Simulation summary

When BeHg2Te3 (beryllium mercury telluride) in P3m1 is calculated with r2SCAN+rVV10 (remark: doubtful: the gap is so narrow that the bands may be inverted), the hole effective mass (harmonic mean over directions) is 0.071 mₑ.
We ran hybrid DFT (HSE06) on BeZn2Te3 (beryllium zinc telluride) in Imm2 and found that its calculated band gap E_g is 2.79 eV.